Calculated properties

| crystal | system | theory | remark | result |
|---|---|---|---|---|
| bare tungsten(110) | reaction HfCp(NMe2)3 → C11H22HfN3* + H* (by C-H scission; HfCp(NMe2)3 = (cyclopentadienyl)tris(dimethylamido)hafnium) at a full inhibitor layer of aniline (bound by aniline → C6H6N* + ½ H2; 2.7 per nm²), 1.48 nm² periodic slab model | optB88-vdW//r2SCAN+rVV10 | not checked against measurements | transition-state energy referenced to the reactants at infinite separation 0.27 eV; energy barrier with respect to the adsorbed state 1.39 eV; TS energy on the inhibited surface relative to that on the uninhibited surface, each at its best site 2.79 eV |
| clean (100) surface of TiN | reaction [C8H17S]* + Mo(CO)6 → [C8H17S]Mo(CO)5* + CO at a full inhibitor layer of 1-octanethiol (bound by OctSH → C8H17S* + ½ H2; 5.6 per nm²), 1.78 nm² periodic slab model | rev-vdW-DF2//r2SCAN+rVV10 | not checked against measurements; from a constrained structure, not a true saddle | transition-state energy referenced to the reactants at infinite separation 9.53 eV; energy barrier with respect to the adsorbed state 9.79 eV |
| a-HfO2 slab with 6.7 surface OH per nm² | reaction [C7H7N]H* + Hf(NMe2)4 → [C7H7N]Hf(NMe2)3* + HNMe2 (Hf(NMe2)4 = tetrakis(dimethylamido)hafnium) at a full inhibitor layer of p-toluidine (bound by toluidine + OH* → C7H8N* + H2O; 4.2 per nm²), 1.19 nm² periodic slab model | ωB97M-V//r2SCAN+rVV10 | not checked against measurements; from a constrained structure, not a true saddle; one patch of a glass that a learned potential made | transition-state energy referenced to the reactants at infinite separation 3.58 eV; energy barrier with respect to the adsorbed state 4.35 eV |
| amorphous SiO2 with a methylated surface, used as a model of SiOCH, having 2.8 Si-CH3 and 1.4 OH per square nanometer | reaction O-H* + Ir(MeCp)(chd) → O-Ir(MeCp)(chd·H)* (Ir(MeCp)(chd) = (1,3-cyclohexadiene)(methylcyclopentadienyl)iridium) at a full inhibitor layer of (dimethylamino)trimethylsilane (bound by SiMe3(NMe2) + H* → SiC3H9* + C2H7N; 0.7 per nm²), 1.45 nm² periodic slab model | HSE06-D3(BJ)//r2SCAN+rVV10 | not checked against measurements; one patch of a glass that a learned potential made; the slab may have a lower form | transition-state energy referenced to the reactants at infinite separation 1.36 eV; energy barrier with respect to the adsorbed state 2.15 eV; TS energy on the inhibited surface relative to that on the uninhibited surface, each at its best site 0.75 eV; final-state energy with products adsorbed, relative to reactants at infinite separation 0.04 eV |
| bare copper(111) | reaction Ru(tmm)(CO)3 → Ru(tmm)(CO)2* + CO* (Ru(tmm)(CO)3 = tricarbonyl(trimethylenemethane)ruthenium) at a full inhibitor layer of 1,3-diisopropylimidazol-2-ylidene (bound by IiPr → IiPr*; 1.3 per nm²), 1.48 nm² periodic slab model | optB88-vdW//r2SCAN+rVV10 | not checked against measurements; the inhibitors move aside, over an unknown barrier; the top may be a constrained point on the way into the layer | transition-state energy referenced to the reactants at infinite separation 0.41 eV; TS energy on the inhibited surface relative to that on the uninhibited surface, each at its best site 0.45 eV |
| bare Ru(0001) | reaction [C6H15O3Si]* + HfCp2Me2 → Me* + [C6H15O3Si]Hf(C5H5)2Me* (HfCp2Me2 = bis(cyclopentadienyl)dimethylhafnium) at a full inhibitor layer of trimethoxy(propyl)silane (bound by Si(nPr)(OMe)3 → SiC6H15O3* + ½ H2; 1.9 per nm²), less one molecule per cell,, 1.57 nm² cell | rev-vdW-DF2//r2SCAN+rVV10 | not checked against measurements; from a constrained structure, not a true saddle | transition-state energy referenced to the reactants at infinite separation 0.28 eV; energy barrier with respect to the adsorbed state 1.61 eV |
| a-Si3N4 surface bearing 4.3 NH2 groups and 4.3 NH groups per nm² | reaction Ru(tmm)(CO)3 → Ru(tmm)(CO)2* + CO (Ru(tmm)(CO)3 = tricarbonyl(trimethylenemethane)ruthenium) at a full inhibitor layer of pinacolborane (bound by HBpin + H* → BC6H12O2* + H2; 1.7 per nm²), less one molecule per cell,, 1.16 nm² periodic slab model | r2SCAN+rVV10 | not checked against measurements; an unconfirmed saddle; its edge-sharing tetrahedra may be unusually reactive; one patch of a glass that a learned potential made; the slab has a lower form | transition-state energy referenced to the reactants at infinite separation 0.91 eV; energy barrier with respect to the adsorbed state 1.70 eV; TS energy on the inhibited surface relative to that on the uninhibited surface, each at its best site -0.01 eV |
| bare Mo(110) | reaction MoO2Cl2 → MoO2Cl* + Cl* at a full inhibitor layer of hexanethiol (bound by HexSH → C6H13S* + ½ H2; 5.9 per nm²), less one molecule per cell,, 1.54 nm² cell | optB88-vdW//r2SCAN+rVV10 | not checked against measurements; the inhibitors move aside, over an unknown barrier; the reference layer relaxed to a lower form; the top may be a constrained point on the way into the layer | transition-state energy referenced to the reactants at infinite separation -0.26 eV |